Simulation summary

| crystal | symmetry | case | theory | remark | highest optical phonon frequency at Γ [1/cm] |
|---|---|---|---|---|---|
| Au2AlInS4 | P2221, no. 17 | - | PET-MAD-S 1.6 (machine-learned potential) | without LO-TO splitting | 466 |
| La6UO12 | R-3, no. 148 | +1% biaxial strain in the (0001) plane | r2SCAN meta-GGA | without LO-TO splitting | 687 |
| LiYNiSn | F-43m | - | DFT (PBEsol) | without LO-TO splitting | 373 |
| CuAg2N | C2/m, no. 12 | - | MACE-MPA-0 (machine-learned potential) | without LO-TO splitting | 447 |
| W2GaC | R-3m, no. 166 | - | HSE06 hybrid DFT | without LO-TO splitting | 696 |
| Ag2PtCu4Al3 | P3m1, no. 156 | - | EAM (force field) | without LO-TO splitting | 297 |
| Ba2LuInAu2Te6 | C2/m, no. 12 | - | DFT (PBEsol) | without LO-TO splitting | 156 |
| Sc5AsTe4 | Immm | - | DFT (PBEsol) | without LO-TO splitting | 265 |